Calculations on scandium replacing strontium (ScSr) in tetragonal SrCu₂B₂O₆ in I4/mcm (1 in 4) with PBEsol (remark: not the ground state) yield a substitution energy of 0.02 eV.
Calculations on arsenic replacing silicon (AsSi) (5-fold site) in orthorhombic La₂ScPd₄Si₃ in C222 (1 in 9) with SevenNet-0 (machine-learned potential) yield a substitution energy of -0.31 eV.
Calculations on gold replacing zinc (AuZn) (next to 4 Ag and 8 Zn) in tetragonal Ag₄Zn₅ in I4/mmm (1 in 15) with PET-OMat-S (machine-learned potential) yield a substitution energy of -0.37 eV.
With HSE06, we obtain for nitrogen replacing oxygen (NO) in rhombohedral La₄O in R3̄m (1 in 7) (remark: doubtful: it includes the strain energy of another functional's geometry) a substitution energy of 3.13 eV.
With HSE06, we obtain for scandium replacing niobium (ScNb) in tetragonal Zr₄NbAu₃ in P4/mmm (1 in 4) (remark: doubtful: it relaxed to a cell whose proportions differ from the given one's by over 8%) a substitution energy of -0.06 eV.
With AM05, we obtain for arsenic replacing phosphorus (AsP) in monoclinic AgZrPO₅ in C2/c (1 in 4) (remark: doubtful: it includes the strain energy of another functional's geometry) a substitution energy of 3.99 eV.
Calculations on lithium replacing germanium (LiGe) (site 3 of 5) in triclinic SnGe₅S₃Te₃ in P1 (1 in 10) with r2SCAN (remark: doubtful: it includes the strain energy of another functional's geometry) yield a substitution energy of -1.90 eV.
Calculations on sulfur replacing nitrogen (SN) in orthorhombic SrNbNO₂ in Ima2 (1 in 6) with HSE06 (remark: doubtful: it includes the strain energy of another functional's geometry) yield a substitution energy of 0.92 eV.